DFT results

1. RbBrF2 in P63/mmc, +2% biaxial strain in the (0001) plane: AM05 (remark: without LO-TO splitting) highest zone-center phonon 507 cm⁻¹
2. SiN₂ in Pa3̄, +0.5% uniaxial strain along [110]: r2SCAN+D3(BJ) (remark: without LO-TO splitting) highest zone-center phonon 1028 cm⁻¹
3. cubic ZrN, -2.4% biaxial strain in the (111) plane, other dimensions held: HSE06 (remark: without LO-TO splitting) highest zone-center phonon 557 cm⁻¹
4. K2HgSiS2Se2 in C2: PBEsol (remark: without LO-TO splitting) highest zone-center phonon 513 cm⁻¹
5. SrAgO2 in P4/mmm, +1.6% uniaxial strain along [001]: LDA (remark: without LO-TO splitting) highest zone-center phonon 601 cm⁻¹
6. L10 TiAl: LDA (remark: without LO-TO splitting) highest zone-center phonon 319 cm⁻¹
7. RbAsS₂ in Cc, -1% biaxial strain in the (010) plane: r2SCAN (remark: without LO-TO splitting) highest zone-center phonon 440 cm⁻¹
8. Hf₄N in Pm3̄m: r2SCAN (remark: without LO-TO splitting) highest zone-center phonon 480 cm⁻¹
9. Ge₄S₂SeTe in Cm, at 2 GPa: MACE-MPA-0 (machine-learned potential) (remark: without LO-TO splitting) highest zone-center phonon 238 cm⁻¹
10. Ta₃W₂Ti in Cmm2: MACE-MPA-0 (machine-learned potential) (remark: without LO-TO splitting) highest zone-center phonon 174 cm⁻¹
11. Rb₃MoO₃F₃ in R3: MACE-MPA-0 (machine-learned potential) (remark: without LO-TO splitting) highest zone-center phonon 847 cm⁻¹
12. rock-salt BaTe in Fm-3m, at 2 GPa: PBEsol (remark: without LO-TO splitting) highest zone-center phonon 107 cm⁻¹
13. Cu₂CdSnS₂Se₂ in C2, +1.5% biaxial strain in the (001) plane: r2SCAN (remark: without LO-TO splitting) highest zone-center phonon 314 cm⁻¹
14. TaSi in Pnma: PBEsol (remark: without LO-TO splitting) highest zone-center phonon 442 cm⁻¹
15. NaLiSrBr₄ in Cm: PBEsol (remark: without LO-TO splitting) highest zone-center phonon 287 cm⁻¹
16. Y₂CuZnP₂O₂ in P4̄m2, on the lattice of Y2CuZnAs2O2: PBEsol (remark: without LO-TO splitting) highest zone-center phonon 524 cm⁻¹
17. WGeSi in C2/c: PBEsol (remark: without LO-TO splitting) highest zone-center phonon 356 cm⁻¹
18. cubic ReO₃ in Pm3̄m: LDA (remark: without LO-TO splitting) highest zone-center phonon 743 cm⁻¹
19. L12 MnPt3 in Pm-3m: MACE-MPA-0 (machine-learned potential) (remark: without LO-TO splitting) highest zone-center phonon 188 cm⁻¹
20. K₂ScRuO₆ in Fm3̄m: r2SCAN (remark: without LO-TO splitting) highest zone-center phonon 808 cm⁻¹
21. monoclinic Cu2SiS3 in Cc, +3% biaxial strain in the (001) plane: r2SCAN (remark: without LO-TO splitting) highest zone-center phonon 526 cm⁻¹
22. PbAt₂ in P6₃mc, -1.2% uniaxial strain along [11-20]: rVV10 (remark: doubtful: the cell may not be fully relaxed; without LO-TO splitting) highest zone-center phonon 107 cm⁻¹
23. Zn2ZrO4 in Imma: SevenNet-l3i5+D3(BJ) (machine-learned potential) (remark: without LO-TO splitting) highest zone-center phonon 641 cm⁻¹
24. Al4B2As3Sb3 in P3m1: PBEsol (remark: without LO-TO splitting) highest zone-center phonon 592 cm⁻¹
25. Nb₄AlGeC₂ in P6̄m2: PET-OMat-S (machine-learned potential) (remark: without LO-TO splitting) highest zone-center phonon 623 cm⁻¹
26. Pb4GeSn3 in P-43m: r2SCAN (remark: without LO-TO splitting) highest zone-center phonon 170 cm⁻¹
27. In₂Al₂NP₃ in Amm2: HSE06 (remark: without LO-TO splitting) highest zone-center phonon 591 cm⁻¹
28. Au2Ga2S3Se in P3m1, at 3 GPa: rVV10 (remark: without LO-TO splitting) highest zone-center phonon 317 cm⁻¹
29. ZrPt₂SSe₅ in P3m1, +1.5% uniaxial strain along [0001]: rVV10 (remark: without LO-TO splitting) highest zone-center phonon 291 cm⁻¹
30. SrLa₂S₂F₄ in I4/mmm, +1% biaxial strain in the (001) plane: PET-MAD-S 1.6 (machine-learned potential) (remark: without LO-TO splitting) highest zone-center phonon 370 cm⁻¹
31. HgSn₄S₅ in R3̄m, on the lattice of PbSn4S5: MACE-MPA-0 (machine-learned potential) (remark: without LO-TO splitting) highest zone-center phonon 206 cm⁻¹
32. AuF₂ in Cmce, -2% uniaxial strain along [001]: vdW-DF2 (remark: doubtful: the differences between the cells may be largely numerical noise or rounding; without LO-TO splitting) highest zone-center phonon 426 cm⁻¹